First-principles data

Compound & Symmetry & Theory & Result \\
\hline
CaCo$_{4}$Te$_{4}$O$_{12}$Cl$_{2}$ & C2/c & r²SCAN+U+rVV10 & rate of change of the band gap with pressure -40.2 meV/GPa; computed volume deformation potential of the band gap a$_{V}$ 1.52 eV; normalized volume derivative of the magnetic moment, (V/M)(dM/dV) 0.03; bulk modulus (K) 37.7 GPa \\
MgBa$_{2}$SeO$_{6}$ & Fm-3m & DFT-r2SCAN & rate of change of the band gap with pressure 46.1 meV/GPa; computed volume deformation potential of the band gap a$_{V}$ -6.02 eV; computed a$_{V}$ (lowest direct gap) -6.02 eV; bulk modulus (K) 131 GPa \\
SnBi$_{2}$S$_{4}$ & C2/m & r²SCAN+rVV10 & rate of change of the band gap with pressure -39.0 meV/GPa; computed volume deformation potential of the band gap a$_{V}$ 1.54 eV; computed a$_{V}$ (lowest direct gap) 3.13 eV; bulk modulus (K) 39.6 GPa \\
Sc2V2O7 & P-1 & r²SCAN+U & rate of change of the band gap with pressure -4.3 meV/GPa; computed volume deformation potential of the band gap a$_{V}$ 0.65 eV; normalized volume derivative of the magnetic moment, (V/M)(dM/dV) 0.29; bulk modulus (K) 150 GPa \\
C20H20CdN2O8 & P-1 & r²SCAN+rVV10 & rate of change of the band gap with pressure -7.9 meV/GPa; computed volume deformation potential of the band gap a$_{V}$ 0.14 eV; computed a$_{V}$ (lowest direct gap) 0.18 eV; bulk modulus (K) 18.1 GPa \\
Zr$_{2}$ON$_{2}$ & P1 & DFT-r2SCAN & rate of change of the band gap with pressure -3.5 meV/GPa; computed volume deformation potential of the band gap a$_{V}$ 0.74 eV; computed a$_{V}$ (lowest direct gap) 0.03 eV; bulk modulus (K) 213 GPa \\
RbHB2P2O9 & P21/c & DFT-r2SCAN & rate of change of the band gap with pressure 108 meV/GPa; computed volume deformation potential of the band gap a$_{V}$ -3.96 eV; computed a$_{V}$ (lowest direct gap) -4.00 eV; bulk modulus (K) 36.8 GPa \\
VHf$_{2}$Ba$_{3}$O$_{9}$ & C2/m & r²SCAN+U & rate of change of the band gap with pressure -15.0 meV/GPa; computed volume deformation potential of the band gap a$_{V}$ 2.50 eV; computed a$_{V}$ (lowest direct gap) 2.33 eV; normalized volume derivative of the magnetic moment, (V/M)(dM/dV) 0.68; bulk modulus (K) 167 GPa \\